Calculated properties

According to DFT-r2SCAN, La8Rh2C (space group C2/m) has a plasma energy ħω_p of 1.91 eV, a Fermi-surface rms average of vF of 2.20 ×10⁵ m/s, a bulk resistivity × electron mean free path of 32.0 ×10⁻¹⁶ Ω m², a minimum plasma frequency of 1.51 eV, a ħω_p (max) of 2.31 eV and a resistivity scaling figure of merit ρλ for the best axis of 23.2 ×10⁻¹⁶ Ω m². According to r2SCAN+rVV10, Li₄Ba₂TlBi₃ (space group P4̄m2) has a plasma energy ħω_p of 2.90 eV, a Fermi-surface rms average of vF of 4.97 ×10⁵ m/s, a bulk resistivity × electron mean free path of 32.4 ×10⁻¹⁶ Ω m², a minimum plasma frequency of 1.10 eV, a ħω_p (max) of 3.46 eV and a resistivity scaling figure of merit ρλ for the best axis of 23.4 ×10⁻¹⁶ Ω m². According to DFT-r2SCAN, Nb4ZnGe (space group P4/mcc) has a plasma energy ħω_p of 3.50 eV, a Fermi-surface rms average of vF of 3.74 ×10⁵ m/s, a bulk resistivity × electron mean free path of 15.7 ×10⁻¹⁶ Ω m², a minimum plasma frequency of 3.19 eV, a ħω_p (max) of 4.03 eV and a resistivity scaling figure of merit ρλ for the best axis of 10.9 ×10⁻¹⁶ Ω m². According to r2SCAN+rVV10, CoN₂Se₂ (space group C2/m) has a plasma energy ħω_p of 2.02 eV, a Fermi-surface rms average of vF of 2.72 ×10⁵ m/s, a bulk resistivity × electron mean free path of 33.9 ×10⁻¹⁶ Ω m², a minimum plasma frequency of 0.14 eV, a ħω_p (max) of 2.48 eV and a resistivity scaling figure of merit ρλ for the best axis of 22.6 ×10⁻¹⁶ Ω m². According to DFT-r2SCAN, RhPtGa₃ (space group Immm) has a plasma energy ħω_p of 5.25 eV, a Fermi-surface rms average of vF of 7.35 ×10⁵ m/s, a bulk resistivity × electron mean free path of 13.8 ×10⁻¹⁶ Ω m², a minimum plasma frequency of 3.92 eV, a ħω_p (max) of 6.58 eV and a resistivity scaling figure of merit ρλ for the best axis of 9.53 ×10⁻¹⁶ Ω m². At the DFT-r2SCAN level, TaMoNi₁₄ (space group P4/mmm) shows a plasma energy ħω_p of 2.55 eV, a Fermi-surface rms average of vF of 1.66 ×10⁵ m/s, a bulk resistivity × electron mean free path of 16.7 ×10⁻¹⁶ Ω m², a minimum plasma frequency of 1.83 eV, a ħω_p (max) of 2.85 eV and a resistivity scaling figure of merit ρλ for the best axis of 14.2 ×10⁻¹⁶ Ω m². At the DFT-r2SCAN level, Sr₂Ir₃PdGe₄ (space group P4̄m2) shows a plasma energy ħω_p of 3.63 eV, a Fermi-surface rms average of vF of 3.86 ×10⁵ m/s, a bulk resistivity × electron mean free path of 15.5 ×10⁻¹⁶ Ω m², a minimum plasma frequency of 1.77 eV, a ħω_p (max) of 4.27 eV and a resistivity scaling figure of merit ρλ for the best axis of 11.6 ×10⁻¹⁶ Ω m². At the DFT-r2SCAN level, La₂Ir₃AgSb₄ (space group P4̄m2) shows a plasma energy ħω_p of 3.70 eV, a Fermi-surface rms average of vF of 5.21 ×10⁵ m/s, a bulk resistivity × electron mean free path of 19.7 ×10⁻¹⁶ Ω m², a minimum plasma frequency of 2.11 eV, a ħω_p (max) of 4.28 eV and a resistivity scaling figure of merit ρλ for the best axis of 14.9 ×10⁻¹⁶ Ω m². At the DFT-r2SCAN level, IrCuSn₄ (space group I4₁/amd) shows a plasma energy ħω_p of 4.61 eV, a Fermi-surface rms average of vF of 7.51 ×10⁵ m/s, a bulk resistivity × electron mean free path of 18.5 ×10⁻¹⁶ Ω m², a minimum plasma frequency of 4.60 eV, a ħω_p (max) of 4.61 eV and a resistivity scaling figure of merit ρλ for the best axis of 18.4 ×10⁻¹⁶ Ω m². According to r2SCAN+rVV10, Ca₄YSe₅ (space group I4/m) has a plasma energy ħω_p of 2.90 eV, a Fermi-surface rms average of vF of 5.76 ×10⁵ m/s, a bulk resistivity × electron mean free path of 34.9 ×10⁻¹⁶ Ω m², a minimum plasma frequency of 2.72 eV, a ħω_p (max) of 3.23 eV and a resistivity scaling figure of merit ρλ for the best axis of 28.6 ×10⁻¹⁶ Ω m². According to DFT-r2SCAN, CrB-type SrGe has a plasma energy ħω_p of 2.56 eV, a Fermi-surface rms average of vF of 5.27 ×10⁵ m/s, a bulk resistivity × electron mean free path of 41.7 ×10⁻¹⁶ Ω m², a minimum plasma frequency of 1.50 eV, a ħω_p (max) of 3.38 eV and a resistivity scaling figure of merit ρλ for the best axis of 26.0 ×10⁻¹⁶ Ω m². According to DFT-r2SCAN, Zn₃Ga₄Al (space group R3̄m) has a plasma energy ħω_p of 10.19 eV, a Fermi-surface rms average of vF of 14.2 ×10⁵ m/s, a bulk resistivity × electron mean free path of 6.95 ×10⁻¹⁶ Ω m², a minimum plasma frequency of 10.04 eV, a ħω_p (max) of 10.48 eV and a resistivity scaling figure of merit ρλ for the best axis of 6.86 ×10⁻¹⁶ Ω m². According to DFT-r2SCAN, LaPd₃Au₉ (space group C2/m) has a plasma energy ħω_p of 4.22 eV, a Fermi-surface rms average of vF of 6.44 ×10⁵ m/s, a bulk resistivity × electron mean free path of 18.6 ×10⁻¹⁶ Ω m², a minimum plasma frequency of 3.56 eV, a ħω_p (max) of 4.61 eV and a resistivity scaling figure of merit ρλ for the best axis of 15.8 ×10⁻¹⁶ Ω m². At the DFT-r2SCAN level, YbCmS₃ (space group Cmcm) shows a plasma energy ħω_p of 0.90 eV, a Fermi-surface rms average of vF of 1.24 ×10⁵ m/s, a bulk resistivity × electron mean free path of 118 ×10⁻¹⁶ Ω m², a minimum plasma frequency of 0.66 eV, a ħω_p (max) of 1.07 eV and a resistivity scaling figure of merit ρλ for the best axis of 85.3 ×10⁻¹⁶ Ω m². According to DFT-r2SCAN, LiCd₃ (space group P6₃/mmc) has a plasma energy ħω_p of 7.00 eV, a Fermi-surface rms average of vF of 12.0 ×10⁵ m/s, a bulk resistivity × electron mean free path of 12.4 ×10⁻¹⁶ Ω m², a minimum plasma frequency of 6.78 eV, a ħω_p (max) of 7.11 eV and a resistivity scaling figure of merit ρλ for the best axis of 12.3 ×10⁻¹⁶ Ω m². According to DFT-r2SCAN, CrV₃S₆ (space group P1̄) has a plasma energy ħω_p of 0.87 eV, a Fermi-surface rms average of vF of 1.48 ×10⁵ m/s, a bulk resistivity × electron mean free path of 102 ×10⁻¹⁶ Ω m², a minimum plasma frequency of 0.68 eV, a ħω_p (max) of 1.01 eV and a resistivity scaling figure of merit ρλ for the best axis of 80.4 ×10⁻¹⁶ Ω m². At the DFT-r2SCAN level, ordered CaNi₂Ge₀.₅Si₁.₅ (space group P4̄m2) shows a plasma energy ħω_p of 5.02 eV, a Fermi-surface rms average of vF of 5.57 ×10⁵ m/s, a bulk resistivity × electron mean free path of 11.2 ×10⁻¹⁶ Ω m², a minimum plasma frequency of 3.68 eV, a ħω_p (max) of 5.56 eV and a resistivity scaling figure of merit ρλ for the best axis of 8.66 ×10⁻¹⁶ Ω m². At the DFT-r2SCAN level, ordered In₀.₅Ga₀.₅ (space group Pmmn) shows a plasma energy ħω_p of 10.16 eV, a Fermi-surface rms average of vF of 14.7 ×10⁵ m/s, a bulk resistivity × electron mean free path of 7.30 ×10⁻¹⁶ Ω m², a minimum plasma frequency of 9.09 eV, a ħω_p (max) of 11.51 eV and a resistivity scaling figure of merit ρλ for the best axis of 5.90 ×10⁻¹⁶ Ω m². At the DFT-r2SCAN level, La₂OsAgC (space group P4/mmm) shows a plasma energy ħω_p of 4.24 eV, a Fermi-surface rms average of vF of 5.70 ×10⁵ m/s, a bulk resistivity × electron mean free path of 16.1 ×10⁻¹⁶ Ω m², a minimum plasma frequency of 3.69 eV, a ħω_p (max) of 5.17 eV and a resistivity scaling figure of merit ρλ for the best axis of 12.1 ×10⁻¹⁶ Ω m². At the DFT-r2SCAN level, CaPt5Ga2 (space group Immm) shows a plasma energy ħω_p of 4.76 eV, a Fermi-surface rms average of vF of 7.04 ×10⁵ m/s, a bulk resistivity × electron mean free path of 16.1 ×10⁻¹⁶ Ω m², a minimum plasma frequency of 3.54 eV, a ħω_p (max) of 5.59 eV and a resistivity scaling figure of merit ρλ for the best axis of 12.2 ×10⁻¹⁶ Ω m². At the DFT-r2SCAN level, La₃Ga₂Si₄ (space group C2/m) shows a plasma energy ħω_p of 3.84 eV, a Fermi-surface rms average of vF of 5.20 ×10⁵ m/s, a bulk resistivity × electron mean free path of 19.2 ×10⁻¹⁶ Ω m², a minimum plasma frequency of 3.17 eV, a ħω_p (max) of 4.34 eV and a resistivity scaling figure of merit ρλ for the best axis of 16.1 ×10⁻¹⁶ Ω m². At the DFT-r2SCAN level, NbPt₁₂Al₃ (space group P4/mmm) shows a plasma energy ħω_p of 2.85 eV, a Fermi-surface rms average of vF of 3.22 ×10⁵ m/s, a bulk resistivity × electron mean free path of 21.6 ×10⁻¹⁶ Ω m², a minimum plasma frequency of 2.49 eV, a ħω_p (max) of 3.01 eV and a resistivity scaling figure of merit ρλ for the best axis of 19.3 ×10⁻¹⁶ Ω m². According to DFT-r2SCAN, RhCu2Au (space group P4/mmm) has a plasma energy ħω_p of 4.21 eV, a Fermi-surface rms average of vF of 3.30 ×10⁵ m/s, a bulk resistivity × electron mean free path of 11.3 ×10⁻¹⁶ Ω m², a minimum plasma frequency of 4.18 eV, a ħω_p (max) of 4.26 eV and a resistivity scaling figure of merit ρλ for the best axis of 10.6 ×10⁻¹⁶ Ω m². At the DFT-r2SCAN level, CrRh₆Ir (space group P4/mmm) shows a plasma energy ħω_p of 5.12 eV, a Fermi-surface rms average of vF of 3.88 ×10⁵ m/s, a bulk resistivity × electron mean free path of 8.06 ×10⁻¹⁶ Ω m², a minimum plasma frequency of 4.81 eV, a ħω_p (max) of 5.27 eV and a resistivity scaling figure of merit ρλ for the best axis of 7.88 ×10⁻¹⁶ Ω m².